* bare anatase TiO$_2$(101) slab, ordered monolayer of the thiol C10H5F17S (R-SH → RS* + H*, R = 1H,1H,2H,2H-perfluorodecyl, H* on a surface anion), Γ = 2.58 molecules nm⁻², 1/cell: BEEF-vdW on rev-vdW-DF2 geometries (remark: this kind of calculation missed its lab check; such changes were mostly too negative; protons moved, so the layer isn't quite the equation's product) change in work function after coating, taken as the vacuum-level step with band bending neglected -0.63 eV